Computed values

## YAlB₄ (Cmmm, no. 65), (221)-oriented surface
r²SCAN results
work function φ: 3.93 eV

## LiBiTe₂ (R-3m, no. 166)
HSE06 results
volume: 29.3 Å³/atom

## aluminum antimonate (I4₁md, no. 109), temperature: 300
r²SCAN results
lattice thermal conductivity κL in the c direction at 300 K from the phonon BTE with the r2SCAN functional: 31.10 W m⁻¹ K⁻¹

## Li2HfWN4 (Pmn21)
r²SCAN results
modulus of rigidity: 50.7 GPa
tensile modulus: 131 GPa

## Al₃Si (Pm-3m, no. 221)
PBEsol results
heat of formation: 0.08 eV/atom

## TiV₅N₃ (Cm, no. 8)
r²SCAN results
RMS Fermi velocity vF,rms: 3.16 10⁵ m/s
plasma frequency along the a axis: 3.15 eV
plasma frequency for light polarized along b: 3.12 eV
c-axis plasma frequency: 3.79 eV

## ZnNi₃O₄ (Pm-3m, no. 221), temperature: 300
Boltzmann equation in r2SCAN+U results
remark: without scattering by spins
κl,avg at T = 300 K from r²SCAN+U: 28.8 W m⁻¹ K⁻¹
minimum over directions of the lattice thermal conductivity κl at 300 K from Boltzmann transport using r2SCAN with a Hubbard U correction: 28.82 W m⁻¹ K⁻¹
κ_lat anisotropy ratio (max/min) at 300 K from BTE calculations using r2SCAN with a Hubbard U correction: 1.00

## ZnIn₄Bi₂ (I4/mmm, no. 139)
r²SCAN results
bulk modulus: 32 GPa

## CuSi₂ (Fm-3m, no. 225), (210)-oriented surface
r²SCAN results
surface energy per unit area: 0.67 J/m2

## PZO (Amm2, no. 38)
r2SCANh results
calculated Eg: 3.73 eV

## CaNd₂NS₂ (P-3m1, no. 164)
r²SCAN results
bulk modulus: 94 GPa

## beryllium phosphide (Ibam, no. 72)
TASK results
calculated Eg,dir^TASK − Eg,fund^TASK: 0.04 eV

## magnesium cyanamide (I-42d, no. 122)
HSE06 results
calculated smallest valence-to-conduction band separation at the same k-point: 5.18 eV
mass per unit volume: 3.55 g/cc
formation energy ΔEcp relative to the most competing phases: 508 meV atom⁻¹

## La₆Ni₆P₁₆S (I-43m, no. 217)
r²SCAN results
modulus of rigidity: 66 GPa
tensile modulus: 164 GPa

## Au₅Si₃ (Pnc2, no. 30)
r²SCAN results
calculated Eg: 0.00 eV

## beryllium imide (P4/nmm, no. 129)
HSE06 results
calculated smallest valence-to-conduction band separation at the same k-point: 4.65 eV